Simulation summary

the reaction RhCp(CO)2* → Rh(CO)2* + (Cp)* on Rh(111) precovered with 7.6 CO per nm², 1.57 nm² cell by r2SCAN+rVV10//rev-vdW-DF2 (remark: the same calculation in rev-vdW-DF2 missed its lab check on clean surfaces' barriers; DFT didn't follow the whole path; the slab's lower magnetic state isn't used; the clean surface's value is doubtful; it binds differently on the clean surface) => energy of the transition state less that on the clean surface, both relative to the gas 1.18 eV
HCOOH* → HCOO* + H* step on the (0001) facet of Ru precovered with 1.3 DMPD per nm², 1.59 nm² cell, dmpd: 2,4-dimethylpentadienyl by RPBE//rev-vdW-DF2 (remark: the clean surface's cell may differ in width) => energy of the transition state less that on the clean surface, both relative to the gas -0.04 eV